{"compound": "gas-phase fragmentation of BCl₂(OH)⁺ to Cl⁺ and neutral BCl(OH)", "method": "ωB97M-V//ωB97X-D3(BJ)", "remark": "not checked against measurements", "dissociation energy at 0 K [eV]": 7.00}
{"compound": "gas-phase dissociative electron attachment e⁻ + AsH2(NEt2) → AsH(NEt2)⁻ + H", "method": "B2GP-PLYP-D3(BJ)//ωB97X-D3(BJ)", "remark": "not checked against measurements", "reaction threshold energy from thermochemistry at 0 K [eV]": 1.84}
{"compound": "amorphous In-Ga-Zn oxide (In:Ga:Zn = 3:2:1)", "system": "O atom (bonded to 1 In, 1 Ga and 1 Zn; 3.28 Å from the defect) at interstitial H (charge -1; as H on metal; nearest metals In at 1.7 Å, In at 2.0 Å, Ga at 2.6 Å, Ga at 2.7 Å and Ga at 3.5 Å)", "method": "r2SCAN", "remark": "not checked against measurements; a learned potential made the glass; usually not the lowest form at this charge; without the cell's charged background, about 0.2 eV higher per unit of positive charge; with the core hole its sign may differ", "O 1s XPS binding energy shift (initial-state approximation) referenced to the mean of all O sites in the defect-free film [eV]": -0.43, "initial-state chemical shift of the O 1s XPS binding energy from the same atom's defect-free value [eV]": 0.23}
{"compound": "amorphous indium zinc oxide with an atomic In:Zn ratio of 1:1", "system": "O atom (neighbours Zn at 1.93 Å (which has 3 O), In at 2.06 Å (5 O), Zn at 2.08 Å (4 O); 2.64 Å from the defect) at an O vacancy (charge +1; the missing O was bonded to 3 In and 1 Zn; nearest metals Zn at 1.8 Å, In at 2.1 Å, In at 2.1 Å, In at 2.9 Å and In at 3.1 Å)", "method": "r2SCAN", "remark": "not checked against measurements; a learned potential made the glass; it may ionize in a larger cell; this form is never the stable one in HSE06", "isotropic component of the ¹⁷O hyperfine tensor [MHz]": -30.5, "smallest-magnitude principal value of the ¹⁷O hyperfine tensor [MHz]": -17.0, "¹⁷O hyperfine coupling Ayy (intermediate-magnitude principal value) [MHz]": -17.3, "largest-magnitude ¹⁷O A-tensor principal component [MHz]": -57.1}
{"compound": "an O vacancy in amorphous In-Zn oxide (In:Zn = 1:5)", "system": "24 sampled sites that can trap electrons, Fermi level at the conduction band minimum", "method": "HSE06", "remark": "a learned potential made the glass; not checked against measurements", "percentage of sites whose stable charge state is +2 [%]": 88, "percentage of sites whose stable charge state is 0 [%]": 12}
{"compound": "t-HfO₂:Gd (P42/nmc) with 6.25% Gd on the cation sublattice and 1.56% charge-compensating V_O on the O sublattice", "system": "film constrained in plane to the (111) net of the polar phase, biaxially strained by +1%, own lowest-energy orientation, alloy modeled by one Hf₃₀Gd₂O₆₃ SQS", "method": "r2SCAN", "remark": "the same calculation in r2SCAN+rVV10 missed its lab check; the tetragonal cell is distorted, and is tetragonal only on average", "direction-averaged clamped-strain static permittivity": 30.2, "clamped out-of-plane static dielectric constant, with the fourfold axis tilted about 55° from the normal": 28.3, "smallest principal value of εr^S (static)": 19.6, "intermediate principal low-frequency dielectric constant at constant strain, ionic plus electronic": 32.8, "greatest principal value of the static relative permittivity tensor at zero strain change": 38.0}
{"compound": "HfZrO₄", "space_group": "No. 7", "system": "hydrogen–vacancy defect pair (Hᵢ–V_O), polar orthorhombic phase, Hf and Zr in alternate (001) planes, charge +1, on the O site with 2 Hf at 2.04 to 2.14 Å and 1 Zr at 2.17 Å, atom: Hf with 1 H at 2.10 Å and 6 O at 2.10 to 2.20 Å, 2.1 Å from the defect", "method": "r²SCAN ΔSCF", "remark": "such values missed their lab check, which had only other elements; the H fills the vacancy; the frozen core may make Hf's shifts 10 to 20% too large", "Hf 4f XPS chemical shift relative to the defect-free host [eV]": 0.31, "initial-state term of ΔEB(Hf 4f) (defective minus perfect crystal) [eV]": 0.37, "final-state contribution to the Hf 4f core-level shift relative to the perfect crystal [eV]": -0.06}
{"compound": "2H-WS₂", "system": "nitrogen–chlorine defect pair (N_S–Cl_S), 2H polytype, at the measured lattice, charge 0, C3v symmetry, local vibrational mode: the highest of 3, 2-fold degenerate", "method": "r2SCAN", "harmonic frequency [cm-1]": 628, "ω_harm (reduced displacement set for functional comparison) [cm-1]": 631, "harmonic LVM frequency (defect nitrogen as ¹⁵N instead of ¹⁴N) [cm-1]": 608}
{"compound": "gas-phase reaction PH2(SiMe3) → PH2 + SiMe3", "method": "ωB97M(2)//PBE0-D3(BJ)", "bond dissociation enthalpy, ΔH_298 [kJ mol⁻¹]": 319.5}
{"compound": "gas-phase reaction Zn(CH₃)₂ + HCl → Zn(CH₃)Cl + CH₄", "method": "ωB97X-D3(BJ)", "distance between the Zn and C atoms of the reacting bond in the first reactant [Å]": 1.94, "Mayer bond order (MBO) of the reactive Zn–C bond in the first reactant": 1.01, "q(Zn) (Hirshfeld, reactant 1) [e]": 0.48, "length of the reacting H–Cl bond in the second reactant [Å]": 1.28, "Mayer bond order of the reacting H-Cl bond in the second reactant": 0.99}
{"compound": "interstitial H at the Σ3 (111)[11̄0] STGB in CsCl-structured NiAl", "system": "solute concentration per unit boundary area: 3.52 nm⁻²", "method": "PBEsol + Landauer transport", "remark": "the same calculation in r2SCAN missed its lab check on pure metals' clean boundaries; may not be converged", "solute-induced increase in specific grain boundary resistance [fΩ m²]": 0.024, "areal resistance [fΩ m²]": 0.703, "mean electron reflectance [%]": 43.3, "Landauer conductance per unit area [×10¹⁵ S/m²]": 0.6151}
{"compound": "amorphous indium gallium zinc oxide with an atomic ratio of In:Ga:Zn = 1:3:2", "system": "O atom (neighbours Ga at 1.87 Å (which has 4 O), Zn at 2.00 Å (5 O), In at 2.12 Å (5 O)), defect-free, melt-quenched sample 1, broadened by 1 eV, energy scale aligned to the experimental peak of ZnO", "method": "r²SCAN with a full core hole", "remark": "not checked against measurements; a learned potential made the glass", "O K-edge XAS peak cross-section (1st of 3 peaks) [Mb]": 1.13, "O K-edge absorption cross section at the 2nd of 3 peaks [Mb]": 0.63, "O K-edge XAS peak height (absolute cross section, 3rd of 3 peaks) [Mb]": 0.77}
{"compound": "the aqueous cleavage of the Al-N bond of Al(OH)2(H2O)-NHAl(OH)2(H2O) (a cluster model of AlN) by OH⁻", "system": "3 further explicit waters, etchant at 1 mol/L, hydrolysis", "method": "ωB97M-V/C-PCM//B3LYP-D4", "remark": "this method missed its lab check; the metal has fewer neighbors than in many solids, so may react far more easily than its film; the metal may hold too few waters; ωB97M-V's barriers on metals are below measured ones; forms with a further bridge, which can be much lower, were left out", "largest free energy barrier at 25 °C measured from the reactants or any preceding minimum [kJ mol⁻¹]": 38.7, "log10 k (Eyring, per bond, k in s⁻¹, 25 °C, 1 M etchant)": 6.0}
{"compound": "surface reaction SiCl₂CH₃(a) → CH₃(a) + SiCl₂(a) over Ni-terminated Ni₂Si(100) (δ phase, axes b < a < c)", "method": "rev-vdW-DF2", "remark": "not checked against measurements", "ΔE_rxn (species adsorbed separately) [eV]": 0.51}
{"compound": "prereaction complex for WF₆(g) + SiH(NH₂)₃(g) → WHF₅(g) + SiF(NH₂)₃(g)", "system": "singlet; second reactant: a molecular model of a hydride on nitride; surface modeled: silicon nitride", "method": "PW6B95-D3(BJ)//ωB97X-D3(BJ)", "remark": "not checked against measurements", "ΔH_298 with respect to the isolated reactants [kJ mol⁻¹]": -44.1}
{"compound": "Si2ON2", "space_group": "Cmc21", "system": "Cd on Si's site", "method": "r2SCAN", "remark": "this charge state isn't settled", "dNN(Cd–O) at q = +4 [Å]": 2.25, "displacement of Cd from the lattice site in charge state +4 [Å]": 2.94, "dNN(Cd–O) at q = +2 [Å]": 2.11, "displacement of Cd from the lattice site in charge state +2 [Å]": 2.13, "dNN(Cd–O) at q = -1 [Å]": 2.01, "displacement of Cd from the lattice site in charge state -1 [Å]": 0.45}